According to DFT-HSE06, Ca₅CrSe₆ (C2/m) has a magnetization M of 0.33 μB per atom.